Relaxed structures from a DFT study of a Ge vacancy near the interface of SiO2 on Si0.75Ge0.25(110) strained to Si

They can include metastable forms and reference structures, such as a clean host or a free molecule. Learned potentials proposed many of the starting structures, and made any amorphous part.

A periodic cell (Ge23H6O73Si128, charge -3, net moment 1 μB), relaxed in r2SCAN:
230
Lattice="10.8886 0 0 0 11.5491 0 -0.1192 0.8476 31.2664" pbc="T T T"
Si 1.492 4.117 0.545
Si 1.481 0.345 0.627
Si 7.926 2.181 0.643
Si 7.961 6.1 0.628
Si 2.848 6.058 0.685
Si 1.45 7.921 0.653
Si 2.717 9.903 0.715
Si 2.888 2.226 0.78
Si 6.676 4.157 0.842
Si 6.701 8.056 0.842
Si 8.066 9.957 0.802
Si 6.62 0.236 0.857
Si -0.004 0.324 2.51
Si 9.484 2.222 2.464
Si 0.01 4.142 2.459
Si 9.483 6.046 2.465
Ge 0.006 7.973 2.573
Si 9.527 9.947 2.613
Si 4.013 6.068 2.718
Si 3.979 9.926 2.704
Si 5.341 0.27 2.788
Si 4.033 2.203 2.794
Ge 5.396 4.145 2.818
Ge 5.388 8.013 2.796
Si 8.153 2.212 4.482
Si 1.273 4.179 4.502
Si 8.197 6.064 4.507
Si 1.226 0.291 4.555
Si 6.776 0.306 4.629
Si 2.658 6.067 4.617
Si 1.286 7.965 4.623
Ge 8.183 9.922 4.606
Ge 2.606 2.22 4.661
Si 6.848 4.15 4.672
Si 6.816 7.966 4.681
Ge 2.638 9.922 4.65
Si 10.847 0.262 6.529
Ge 9.454 2.186 6.503
Ge 10.862 4.167 6.514
Si 4.07 6.063 6.525
Si 9.49 6.108 6.485
Si 5.453 0.277 6.581
Ge 4.069 2.228 6.614
Si 5.465 4.167 6.575
Si 5.431 7.99 6.59
Si 10.857 8.003 6.569
Si 4.074 9.917 6.582
Si 9.496 9.91 6.595
Ge 1.33 0.286 8.504
Si 6.781 0.278 8.516
Si 8.114 2.207 8.498
Si 1.331 4.124 8.507
Si 6.768 4.129 8.517
Ge 2.71 6.072 8.502
Ge 8.127 6.085 8.455
Si 1.325 8.018 8.508
Si 6.747 8.03 8.547
Si 2.732 9.895 8.524
Si 8.154 9.921 8.523
Si 2.7 2.234 8.563
Si 9.487 2.19 10.423
Si -0.025 4.102 10.434
Ge 9.546 6.094 10.443
Si 4.025 2.211 10.498
Ge 5.411 4.151 10.491
Si 4.065 6.124 10.47
Si 5.441 8.01 10.516
Si -0.002 8.074 10.462
Si 4.039 9.88 10.49
Si 9.447 9.922 10.484
Ge 5.433 11.82 10.504
Si 10.844 11.811 10.476
Si 2.664 2.192 12.406
Si 8.133 2.164 12.36
Si 1.317 4.13 12.376
Si 6.811 4.101 12.429
Ge 2.621 6.133 12.381
Ge 8.12 6.097 12.428
Si 6.805 8.098 12.442
Si 2.685 9.934 12.419
Si 6.869 11.733 12.429
Si 1.305 11.831 12.426
Si 1.217 8.102 12.492
Ge 8.427 9.871 12.687
Ge 9.611 2.098 14.239
Si 4.073 2.156 14.298
Si 5.406 4.082 14.316
Si -0.044 4.176 14.295
Ge 4.096 6.102 14.33
Si 9.574 6.213 14.321
Ge 10.728 11.383 14.325
Si 5.455 11.806 14.32
Si 5.45 8.053 14.389
Si 10.646 8.356 14.397
Si 4.027 9.924 14.386
Si 1.459 4.12 16.115
Si 8.276 9.809 16.059
Ge 8.2 2.144 16.213
Si 2.754 2.157 16.236
Si 6.771 4.076 16.217
Si 2.658 6.111 16.226
Ge 8.062 6.074 16.174
Si 6.856 11.695 16.214
Si 1.241 8.037 16.274
Si 1.301 11.851 16.253
Si 6.726 8.079 16.391
Si 2.667 9.926 16.363
Si 0.173 4.186 18.018
Si 9.529 5.957 18.013
Si 4.149 2.164 18.148
Si 9.654 2.312 18.124
Si 4.009 5.994 18.144
Si 9.353 9.965 18.098
Si 5.485 11.76 18.135
Si 5.447 4.115 18.157
Si 10.68 8.006 18.173
Si -0.053 11.79 18.2
Si 5.267 7.947 18.317
Si 3.982 9.973 18.346
H 3.261 2.153 19.356
O 8.635 2.767 19.366
O 8.648 5.526 19.366
O 6.389 4.157 19.538
O 1.01 4.323 19.471
O 3.128 5.919 19.55
O 6.426 11.712 19.512
O 8.57 10.103 19.583
O 0.804 11.584 19.62
O 6.09 7.671 19.769
O 3.109 10.286 19.75
Si 7.967 4.149 19.878
Si 1.892 5.327 20.38
Si 0.276 7.924 20.445
Si 7.432 10.853 20.422
Si 1.737 10.645 20.537
O 1.023 6.559 20.968
O 1.052 9.252 21.008
H 9.848 7.932 21.123
Si 6.112 8.198 21.276
O 6.657 9.72 21.305
O 8.215 4.135 21.468
O 8.066 11.896 21.504
O 2.452 4.51 21.666
O 1.916 11.448 21.948
O 4.636 8.223 21.98
O 6.978 7.224 22.28
O 3.081 2.103 22.588
O 4.928 3.991 22.561
Si 3.329 3.698 22.709
Si 8.7 4.605 22.902
Si 7.678 0.836 22.98
O 6.584 2.017 23.002
O 9.18 6.159 23.005
Si 2.062 0.976 23.128
O 9.941 3.718 23.422
Si 8.099 7.284 23.454
O 0.685 1.682 23.632
Si 6.069 3.428 23.576
Si 4.461 8.34 23.576
O 8.427 8.879 23.641
O 9.006 1.273 23.776
O 7.356 4.383 23.811
O 6.999 11.173 23.784
O 3.233 9.301 23.959
H 0.406 9.61 24.11
Si 10.185 2.298 24.155
O 4.117 6.874 24.201
O 5.827 8.917 24.248
O 2.919 4.065 24.252
Si 7.23 9.716 24.388
O 2.651 11.774 24.449
O 0.816 9.875 24.937
O 5.331 3.284 25.027
O 7.81 6.868 25.023
Si 2.392 10.255 24.956
Si 3.883 3.811 25.533
Si 3.595 6.706 25.727
O 10.106 2.555 25.767
O 1.994 6.957 25.824
O 7.6 9.929 25.952
O 10.264 7.156 26.113
O 9.032 4.894 26.322
O 3.993 5.243 26.295
Si 8.785 6.493 26.263
O 3.254 2.696 26.504
O 2.869 10.052 26.497
H 6.659 12.258 26.458
O 4.347 7.85 26.576
Si 9.448 3.458 26.938
Si 0.789 7.072 26.893
Si 6.771 10.894 26.971
O 5.315 10.265 27.177
Si 4.062 9.282 27.274
O 8.124 2.809 27.624
O 8.106 7.06 27.615
O 1.366 1.338 27.784
Si 2.644 2.31 27.936
O 0.867 5.802 27.876
O 1.008 8.337 27.862
O 10.473 3.62 28.186
O 7.483 10.904 28.421
O 9.865 12.055 28.541
O 2.17 3.668 28.687
O 9.684 9.454 28.699
O 3.733 1.517 28.836
Si 0.786 4.502 28.806
O 3.842 8.904 28.836
O 7.374 4.971 28.903
Si 7.447 3.373 28.988
Si 7.409 6.571 28.983
Si 0.362 9.207 29.042
Si 0.539 12.151 28.958
O 5.92 2.865 29.065
O 5.898 7.16 29.068
O 1.114 10.642 29.105
Si 8.932 10.837 29.084
Si 4.752 8.009 29.848
Si 4.791 2.093 29.918
O 8.299 2.934 30.304
O 8.3 7.006 30.275
O 0.663 1.357 30.384
O 0.546 4.889 30.356
O 0.488 8.537 30.503
O 3.767 7.004 30.647
O 8.846 10.931 30.685
O 5.511 0.934 30.778
O 5.513 9.024 30.844
H 3.532 10.77 30.831
O 3.98 3.083 30.903
H 5.592 5.046 30.98

A periodic cell (Ge23H6O73Si128, charge -2), relaxed in r2SCAN:
230
Lattice="10.8886 0 0 0 11.5491 0 -0.1192 0.8476 31.2664" pbc="T T T"
Si 1.497 4.108 0.543
Si 1.491 0.339 0.627
Si 7.933 2.175 0.64
Si 7.965 6.094 0.628
Si 1.458 7.914 0.65
Si 2.854 6.049 0.685
Si 2.724 9.896 0.713
Si 2.896 2.221 0.779
Si 6.682 4.15 0.84
Si 6.706 8.05 0.841
Si 8.069 9.952 0.804
Si 6.625 0.232 0.855
Si 0.002 0.319 2.511
Si 9.49 2.217 2.464
Si 0.015 4.135 2.459
Si 9.489 6.04 2.466
Ge 0.012 7.966 2.569
Si 9.533 9.941 2.618
Si 4.019 6.061 2.719
Si 3.984 9.921 2.704
Si 5.346 0.264 2.788
Si 4.04 2.198 2.795
Ge 5.402 4.139 2.817
Ge 5.392 8.008 2.796
Si 8.158 2.209 4.48
Si 1.277 4.173 4.501
Si 8.203 6.057 4.507
Si 1.229 0.288 4.556
Si 6.78 0.304 4.628
Si 2.662 6.061 4.615
Si 1.291 7.959 4.617
Ge 2.639 9.918 4.648
Ge 8.184 9.918 4.606
Ge 2.61 2.215 4.658
Si 6.853 4.145 4.671
Si 6.821 7.959 4.678
Si 10.845 0.263 6.529
Ge 9.452 2.188 6.505
Ge -0.017 4.16 6.517
Si 4.074 6.057 6.522
Si 9.496 6.101 6.486
Si 5.453 0.275 6.576
Ge 4.071 2.224 6.61
Si 5.467 4.162 6.572
Si 5.431 7.985 6.581
Si 10.861 7.997 6.562
Si 4.077 9.915 6.577
Si 9.503 9.904 6.59
Ge 1.335 0.281 8.498
Si 6.782 0.281 8.51
Si 8.107 2.214 8.498
Si 1.341 4.111 8.511
Si 6.754 4.136 8.524
Ge 2.713 6.063 8.496
Ge 8.127 6.081 8.452
Si 1.337 8.009 8.493
Si 6.741 8.021 8.539
Si 2.736 9.892 8.517
Si 8.138 9.918 8.506
Si 2.717 2.219 8.569
Si 9.489 2.194 10.415
Si -0.021 4.105 10.433
Ge 9.546 6.095 10.437
Si 0.022 8.064 10.447
Si 9.478 9.906 10.433
Si 4.046 2.197 10.508
Ge 5.388 4.162 10.503
Si 4.015 6.137 10.494
Si 5.418 8.002 10.493
Si 4.035 9.879 10.488
Ge 5.469 11.792 10.519
Si 10.847 11.818 10.471
Si 2.677 2.223 12.408
Si 8.144 2.152 12.356
Si 6.797 4.079 12.427
Si 1.314 4.161 12.379
Ge 8.117 6.056 12.421
Ge 2.552 6.204 12.412
Si 6.762 8.021 12.424
Si 2.68 9.931 12.415
Si 1.34 11.852 12.402
Si 1.099 8.196 12.549
Si 6.915 11.704 12.463
Ge 8.416 9.743 12.588
Ge 9.602 2.156 14.242
Si 4.089 2.155 14.294
Si 5.399 4.091 14.317
Si -0.042 4.258 14.293
Ge 4.061 6.107 14.333
Si 9.541 6.331 14.318
Ge -0.044 11.501 14.345
Si 5.469 11.784 14.321
Si 5.436 8.043 14.391
Si 10.276 8.732 14.401
Si 4.019 9.92 14.387
Si 1.452 4.161 16.116
Si 8.335 9.691 16.096
Ge 8.215 2.135 16.218
Si 2.773 2.203 16.23
Si 6.764 4.057 16.216
Ge 8.068 6.036 16.175
Si 2.582 6.193 16.194
Si 1.117 8.144 16.204
Si 6.938 11.649 16.157
Si 1.342 11.892 16.293
Si 6.714 8.016 16.394
Si 2.663 9.936 16.366
Si 0.176 4.192 18.032
Si 9.531 5.963 18.023
Si 4.201 2.142 18.11
Si 9.647 2.326 18.145
Si 5.43 4.133 18.143
Si 3.962 6.021 18.108
Si 9.414 9.942 18.139
Si 5.55 11.727 18.087
Si 10.716 7.99 18.204
Si -0.041 11.809 18.229
Si 5.266 7.941 18.328
Si 4.004 9.977 18.334
H 3.344 2.036 19.335
O 8.594 2.795 19.347
O 8.643 5.548 19.372
O 6.365 4.214 19.523
O 1.024 4.322 19.474
O 3.117 5.943 19.531
O 6.442 11.712 19.49
O 8.547 10.089 19.557
O 0.833 11.589 19.628
O 3.156 10.331 19.736
O 6.072 7.653 19.777
Si 7.941 4.18 19.881
Si 1.908 5.324 20.388
Si 7.429 10.847 20.42
Si 0.317 7.923 20.475
Si 1.783 10.658 20.542
O 1.037 6.546 20.994
O 1.124 9.247 20.99
H 9.894 7.968 21.159
Si 6.103 8.189 21.286
O 6.648 9.713 21.285
O 8.19 4.149 21.466
O 8.072 11.886 21.491
O 2.494 4.5 21.649
O 4.629 8.224 21.986
O 1.949 11.452 21.95
O 6.978 7.222 22.281
O 3.109 2.1 22.59
O 4.955 3.987 22.563
Si 3.358 3.695 22.712
Si 8.704 4.603 22.901
Si 7.696 0.828 22.977
O 6.608 2.014 23
O 9.181 6.158 22.999
Si 2.086 0.98 23.138
O 9.948 3.707 23.391
Si 8.1 7.28 23.459
O 0.707 1.689 23.626
Si 6.087 3.419 23.585
Si 4.458 8.34 23.586
O 8.427 8.875 23.639
O 9.034 1.257 23.757
O 7.373 4.374 23.825
O 7.013 11.166 23.773
O 3.227 9.297 23.966
Si 10.2 2.296 24.143
H 0.402 9.609 24.141
O 2.937 4.067 24.247
O 4.122 6.871 24.204
O 5.827 8.921 24.246
Si 7.234 9.713 24.392
O 2.666 11.774 24.458
O 5.34 3.271 25.029
O 7.815 6.865 25.026
O 0.818 9.893 24.958
Si 2.397 10.257 24.97
Si 3.895 3.807 25.535
Si 3.602 6.701 25.732
O 10.11 2.558 25.752
O 2.001 6.949 25.83
O 7.603 9.931 25.954
O 10.271 7.155 26.113
O 9.04 4.892 26.32
O 4.007 5.238 26.296
Si 8.793 6.491 26.265
O 3.256 2.693 26.501
O 2.881 10.053 26.506
H 6.655 12.254 26.463
O 4.355 7.848 26.577
Si 9.457 3.455 26.933
Si 0.795 7.069 26.897
Si 6.776 10.892 26.98
O 5.326 10.254 27.198
Si 4.069 9.275 27.283
O 8.134 2.805 27.621
O 8.115 7.057 27.618
O 1.374 1.335 27.788
Si 2.65 2.309 27.936
O 0.869 5.804 27.885
O 1.015 8.338 27.861
O 10.484 3.612 28.179
O 7.492 10.907 28.428
O 9.873 12.054 28.549
O 2.178 3.667 28.688
O 9.691 9.452 28.705
O 3.742 1.516 28.835
Si 0.792 4.497 28.805
O 3.843 8.89 28.842
O 7.389 4.966 28.91
Si 7.459 3.367 28.987
Si 7.419 6.566 28.985
Si 0.369 9.205 29.043
Si 0.547 12.148 28.962
O 5.932 2.861 29.07
O 5.907 7.151 29.073
O 1.122 10.64 29.115
Si 8.941 10.836 29.09
Si 4.8 2.09 29.917
Si 4.759 7.999 29.85
O 8.31 2.927 30.306
O 8.309 7.002 30.279
O 0.672 1.354 30.389
O 0.549 4.877 30.359
O 0.495 8.531 30.503
O 3.779 6.992 30.656
O 8.856 10.926 30.693
O 5.515 0.929 30.78
O 5.516 9.017 30.848
H 3.546 10.764 30.836
O 3.99 3.077 30.907
H 5.595 5.04 30.983

A periodic cell (Ge23H6O73Si128, charge +2), relaxed in HSE06:
230
Lattice="10.8886 0 0 0 11.5491 0 -0.1192 0.8476 31.2664" pbc="T T T"
Si 1.5 4.097 0.537
Si 1.488 0.326 0.62
Si 7.92 2.17 0.635
Si 7.951 6.083 0.628
Si 1.456 7.906 0.647
Si 2.849 6.042 0.664
Si 2.715 9.886 0.708
Si 2.891 2.207 0.772
Si 6.671 4.141 0.837
Si 6.697 8.04 0.839
Si 8.053 9.943 0.793
Si 6.618 0.226 0.854
Si 0.005 4.126 2.444
Si 10.878 0.31 2.498
Si 9.484 2.21 2.452
Si 9.482 6.028 2.458
Ge -0.001 7.956 2.561
Si 9.529 9.932 2.602
Si 4.013 6.053 2.702
Si 3.977 9.913 2.692
Si 5.333 0.253 2.783
Si 4.039 2.187 2.785
Ge 5.391 4.13 2.81
Ge 5.378 7.999 2.792
Si 1.218 0.279 4.53
Si 8.147 2.198 4.452
Si 1.27 4.167 4.472
Si 8.19 6.047 4.482
Si 6.775 0.295 4.607
Ge 2.594 2.204 4.633
Si 2.651 6.051 4.589
Si 1.288 7.949 4.594
Ge 2.625 9.909 4.63
Ge 8.172 9.91 4.582
Si 6.849 4.136 4.654
Si 6.816 7.95 4.662
Si 9.488 6.09 6.449
Si 5.445 0.263 6.545
Si 10.836 0.25 6.499
Ge 9.446 2.175 6.466
Si 5.454 4.147 6.541
Ge 10.857 4.149 6.479
Si 4.072 6.048 6.479
Si 10.842 7.985 6.528
Si 4.073 9.906 6.544
Ge 4.064 2.212 6.571
Si 5.418 7.977 6.554
Si 9.498 9.896 6.561
Ge 2.703 6.042 8.449
Ge 8.098 6.065 8.393
Si 1.349 8 8.428
Ge 1.34 0.28 8.454
Si 6.773 0.268 8.472
Si 2.713 2.224 8.525
Si 8.105 2.193 8.456
Si 1.328 4.098 8.462
Si 6.751 4.11 8.477
Si 6.731 8.015 8.504
Si 2.729 9.883 8.483
Si 8.127 9.904 8.472
Si 9.476 2.191 10.37
Si -0.019 4.082 10.384
Ge 9.525 6.05 10.36
Si 4.063 6.104 10.398
Si -0.031 8.018 10.362
Si 4.019 9.856 10.448
Si 9.497 9.92 10.381
Si -0.041 11.827 10.415
Ge 5.411 11.805 10.447
Si 4.018 2.209 10.471
Ge 5.423 4.138 10.471
Si 5.417 7.993 10.464
Si 1.386 7.998 12.2
Si 8.139 2.2 12.305
Si 1.302 4.083 12.329
Si 1.326 11.814 12.338
Si 2.681 2.18 12.391
Si 6.811 4.124 12.425
Ge 2.674 6.023 12.364
Ge 8.178 6.108 12.382
Si 6.724 7.997 12.418
Si 2.685 9.914 12.432
Ge 8.179 9.866 12.373
Si 6.788 11.837 12.412
Ge 9.517 2.249 14.234
Si 4.064 2.182 14.288
Si 5.437 4.084 14.323
Si 0.029 4.245 14.281
Ge 4.112 6.087 14.326
Si 9.635 6.29 14.281
Ge 0.021 11.723 14.338
Si 5.417 11.824 14.311
Si 5.439 8.048 14.395
Si 9.503 9.751 14.357
Si 4.028 9.915 14.382
Si 1.446 4.091 16.146
Ge 8.133 6.117 16.149
Si 2.791 2.17 16.241
Si 6.787 4.125 16.222
Si 2.699 6.032 16.229
Si 8.106 9.873 16.242
Si 6.789 11.822 16.206
Ge 8.216 2.202 16.254
Si 2.686 9.941 16.349
Si 1.336 11.868 16.334
Si 6.68 8.024 16.403
Si 1.44 7.974 16.607
Si 9.536 5.937 18.029
Si 0.198 4.192 18.077
Si 4.155 2.189 18.167
Si 9.653 2.345 18.182
Si 5.467 4.131 18.183
Si 4.015 6.002 18.187
Si 10.66 7.987 18.232
Si 9.417 9.998 18.167
Si 5.479 11.787 18.165
Si -0.037 11.841 18.27
Si 5.273 7.949 18.382
Si 3.992 9.98 18.378
O 8.591 5.528 19.308
H 3.262 2.172 19.361
O 8.599 2.787 19.357
O 1.053 4.329 19.483
O 3.107 5.951 19.54
O 8.534 10.105 19.545
O 6.441 11.698 19.483
O 6.377 4.159 19.553
O 0.862 11.609 19.616
O 3.125 10.317 19.735
O 6.066 7.665 19.801
Si 7.952 4.167 19.922
Si 1.92 5.323 20.433
Si 0.289 7.931 20.542
Si 7.423 10.855 20.455
Si 1.776 10.678 20.581
O 1.087 9.265 20.947
O 1.02 6.554 20.966
H 9.839 7.964 21.148
Si 6.097 8.186 21.338
O 6.641 9.707 21.265
O 8.269 4.177 21.468
O 8.066 11.905 21.485
O 2.504 4.522 21.678
O 1.953 11.472 21.95
O 4.62 8.224 21.999
O 6.991 7.219 22.287
O 3.079 2.108 22.563
O 4.949 3.973 22.564
Si 3.358 3.686 22.746
Si 8.719 4.617 22.94
Si 7.699 0.837 22.993
O 6.621 2.028 22.991
O 9.183 6.176 23.005
Si 2.076 0.993 23.163
O 9.948 3.713 23.426
Si 8.098 7.283 23.495
O 0.701 1.702 23.626
Si 6.082 3.42 23.596
Si 4.438 8.349 23.611
O 8.412 8.876 23.648
O 9.04 1.262 23.749
O 7.007 11.162 23.746
O 7.358 4.395 23.8
O 3.213 9.311 23.969
Si 10.2 2.292 24.169
O 4.096 6.881 24.211
O 5.828 8.919 24.227
O 2.939 4.049 24.269
Si 7.225 9.723 24.401
O 2.682 11.791 24.459
O 0.792 10.09 24.811
O 5.343 3.272 25.034
H 0.35 9.253 24.954
Si 2.386 10.28 24.972
O 7.835 6.859 25.05
Si 3.902 3.804 25.561
O 10.1 2.543 25.769
Si 3.606 6.706 25.751
O 2.005 6.957 25.867
O 7.587 9.953 25.952
O 10.292 7.161 26.133
O 9.067 4.89 26.329
O 4.015 5.242 26.298
Si 8.814 6.484 26.29
H 6.662 0.732 26.476
O 3.265 2.695 26.525
O 2.865 10.023 26.499
O 4.373 7.854 26.574
Si 9.458 3.449 26.948
Si 0.805 7.042 26.943
Si 6.763 10.913 26.983
O 5.306 10.287 27.175
Si 4.076 9.281 27.276
O 8.128 2.817 27.632
O 8.136 7.04 27.641
O 1.381 1.315 27.806
O 0.874 5.779 27.915
O 1.002 8.322 27.893
Si 2.652 2.293 27.95
O 10.482 3.595 28.193
O 7.483 10.899 28.428
O 9.87 12.042 28.561
O 2.174 3.64 28.716
O 9.68 9.444 28.722
O 3.744 1.507 28.85
Si 0.79 4.467 28.822
O 3.862 8.893 28.836
O 7.378 4.963 28.946
Si 7.456 3.368 28.998
Si 7.423 6.559 28.998
Si 0.542 12.132 28.969
O 5.938 2.851 29.096
O 5.92 7.154 29.091
Si 0.352 9.197 29.063
O 1.111 10.625 29.146
Si 8.928 10.83 29.088
Si 4.76 7.996 29.843
Si 4.799 2.081 29.923
O 8.307 2.928 30.321
O 8.308 6.991 30.301
O 0.661 1.335 30.402
O 0.544 4.853 30.376
O 0.473 8.527 30.528
O 3.772 6.993 30.65
O 8.832 10.919 30.695
O 5.502 0.921 30.801
O 3.994 3.063 30.927
O 5.496 9.001 30.871
H 3.559 10.75 30.852
H 5.564 5.036 31.001

A periodic cell (Ge23H6O73Si128, charge +1, net moment 1 μB), relaxed in HSE06:
230
Lattice="10.8886 0 0 0 11.5491 0 -0.1192 0.8476 31.2664" pbc="T T T"
Si 1.515 4.099 0.561
Si 7.978 6.088 0.646
Si 1.51 0.328 0.656
Si 7.948 2.171 0.65
Si 2.869 6.043 0.69
Si 1.479 7.909 0.68
Si 2.742 9.888 0.737
Si 2.911 2.212 0.797
Si 8.07 9.945 0.825
Si 6.637 0.231 0.864
Si 6.702 4.143 0.858
Si 6.72 8.039 0.866
Si 0.017 0.306 2.532
Si 9.511 2.204 2.473
Si 0.031 4.123 2.472
Si 9.51 6.026 2.48
Ge 0.025 7.955 2.594
Si 9.551 9.93 2.635
Si 4.044 6.047 2.721
Si 4.009 9.908 2.718
Si 5.365 0.251 2.802
Si 4.068 2.184 2.806
Ge 5.424 4.127 2.833
Ge 5.409 7.994 2.821
Si 8.18 2.19 4.477
Si 1.304 4.159 4.5
Si 8.225 6.04 4.511
Si 1.256 0.267 4.561
Si 6.806 0.287 4.633
Si 2.686 6.045 4.608
Si 1.319 7.941 4.629
Ge 8.206 9.902 4.624
Ge 2.631 2.197 4.66
Si 6.883 4.127 4.678
Si 6.85 7.941 4.692
Ge 2.663 9.9 4.656
Si -0.012 0.237 6.527
Ge 9.493 2.161 6.486
Ge 0.009 4.14 6.51
Si 4.107 6.037 6.498
Si 9.528 6.083 6.479
Si 5.483 0.249 6.576
Ge 4.102 2.2 6.602
Si 5.493 4.139 6.565
Si 0 7.974 6.572
Si 5.457 7.965 6.585
Si 4.107 9.892 6.577
Si 9.54 9.882 6.603
Ge 8.148 6.056 8.429
Ge 1.373 0.261 8.488
Si 6.824 0.253 8.501
Si 8.152 2.178 8.469
Si 1.369 4.092 8.496
Si 6.809 4.089 8.493
Ge 2.746 6.041 8.463
Si 1.369 7.986 8.498
Si 6.777 8.002 8.536
Si 2.766 9.865 8.512
Si 8.177 9.887 8.522
Si 2.744 2.206 8.554
Si 9.504 2.18 10.397
Si 0.011 4.071 10.417
Si 4.129 6.072 10.397
Ge 9.571 6.053 10.407
Si 9.546 9.883 10.447
Si -0.019 11.813 10.449
Si 4.066 2.182 10.487
Ge 5.463 4.114 10.458
Si 0.046 8.005 10.455
Si 5.471 7.979 10.493
Si 4.07 9.847 10.473
Ge 5.465 11.78 10.474
Si 8.134 2.183 12.319
Ge 2.725 6.047 12.295
Si 2.7 2.185 12.389
Si 1.341 4.099 12.354
Si 6.801 4.106 12.43
Ge 8.184 6.059 12.409
Si 1.358 7.987 12.432
Si 2.716 9.895 12.396
Si 1.367 11.806 12.358
Si 6.854 11.785 12.436
Si 6.778 7.985 12.464
Ge 8.282 9.827 12.484
Ge 9.511 2.188 14.24
Si 4.066 2.188 14.296
Si 0.008 4.104 14.291
Si 5.414 4.098 14.328
Ge 4.059 6.089 14.322
Si 9.598 6.054 14.344
Si 4.067 9.929 14.334
Ge 0.023 11.76 14.336
Si 5.454 11.85 14.332
Si 5.44 8.025 14.413
Si 0.269 7.804 14.518
Si 9.675 9.729 14.5
Si 2.451 6.285 16.06
Si 6.732 4.129 16.243
Si 1.413 4.178 16.162
Ge 8.096 6.077 16.201
Si 6.803 11.825 16.241
Si 2.798 2.242 16.254
Ge 8.198 2.222 16.262
Si 8.125 9.893 16.275
Si 2.877 10.255 16.347
Si 6.697 8.039 16.407
Si 1.275 11.951 16.354
Si 0.163 4.231 18.11
Si 5.351 4.234 18.144
Si 9.506 5.983 18.079
Si 3.82 6.14 18.052
Si 4.112 2.247 18.196
Si 9.602 2.393 18.21
Si 9.39 10.019 18.213
Si 5.47 11.867 18.173
Si 10.811 11.876 18.32
Si 5.242 7.975 18.352
Si 10.586 8.018 18.425
Si 3.983 10.024 18.395
O 8.485 2.844 19.335
H 3.196 2.197 19.371
O 8.571 5.572 19.373
O 6.281 4.306 19.509
O 0.997 4.363 19.535
O 2.976 6.065 19.454
O 6.369 11.747 19.535
O 8.489 10.175 19.579
O 3.131 10.386 19.747
O 0.836 11.628 19.656
O 5.98 7.68 19.801
Si 7.849 4.226 19.914
Si 1.883 5.389 20.434
Si 7.367 10.893 20.482
Si 1.777 10.708 20.606
Si 0.257 7.973 20.682
O 1.151 9.284 21.004
O 0.997 6.576 21.071
Si 6.049 8.203 21.335
O 6.589 9.726 21.273
O 8.112 4.177 21.479
H 9.92 8.076 21.486
O 8.013 11.931 21.525
O 2.578 4.582 21.627
O 4.584 8.248 22.024
O 1.968 11.516 21.968
O 6.954 7.239 22.283
O 3.063 2.163 22.576
O 4.961 3.996 22.591
Si 3.363 3.74 22.736
Si 8.659 4.609 22.923
Si 7.671 0.841 23.04
O 9.135 6.162 22.987
O 6.59 2.025 23.067
Si 2.075 1.035 23.176
O 9.901 3.695 23.365
Si 8.072 7.288 23.482
O 0.688 1.725 23.633
Si 6.065 3.43 23.643
Si 4.42 8.372 23.634
O 8.395 8.879 23.644
O 9.025 1.252 23.786
O 6.987 11.16 23.789
O 7.348 4.39 23.859
O 3.211 9.349 24.008
Si 10.179 2.308 24.16
O 4.07 6.905 24.232
O 2.926 4.108 24.258
O 5.817 8.917 24.255
Si 7.217 9.714 24.422
O 2.685 11.84 24.478
O 0.797 10.141 24.857
O 7.829 6.875 25.047
H 0.366 9.292 24.956
Si 2.393 10.331 25.003
O 5.306 3.297 25.071
Si 3.86 3.839 25.567
O 10.099 2.593 25.757
Si 3.578 6.732 25.769
O 1.977 6.979 25.875
O 7.599 9.934 25.972
O 10.278 7.198 26.157
O 9.067 4.923 26.345
O 3.978 5.267 26.32
Si 8.801 6.513 26.297
H 6.697 0.722 26.494
O 3.205 2.727 26.516
O 2.88 10.078 26.53
O 4.342 7.877 26.597
Si 9.462 3.479 26.953
Si 0.791 7.069 26.964
Si 6.787 10.904 27.004
O 5.326 10.289 27.197
Si 4.076 9.307 27.303
O 8.14 2.834 27.639
O 8.115 7.067 27.644
O 1.382 1.332 27.84
O 0.863 5.809 27.94
O 1.018 8.347 27.91
Si 2.647 2.32 27.963
O 10.491 3.618 28.196
O 7.503 10.891 28.45
O 9.881 12.048 28.593
O 2.177 3.668 28.731
O 9.701 9.449 28.75
O 3.765 1.542 28.838
Si 0.791 4.49 28.842
O 3.874 8.918 28.865
Si 7.474 3.383 29.012
O 7.399 4.979 28.952
Si 7.427 6.575 29.012
Si 0.552 12.145 29.006
O 5.955 2.872 29.11
O 5.92 7.161 29.105
Si 0.374 9.21 29.094
Si 8.945 10.831 29.119
O 1.127 10.64 29.175
Si 4.814 2.098 29.932
Si 4.769 8.008 29.867
O 8.328 2.939 30.329
O 8.318 7.006 30.309
O 0.674 1.343 30.439
O 0.551 4.863 30.398
O 0.502 8.532 30.552
O 3.778 7.002 30.663
O 8.85 10.917 30.723
O 5.519 0.936 30.805
O 4.001 3.07 30.935
O 5.517 9.002 30.896
H 3.575 10.755 30.872
H 5.596 5.036 31.019
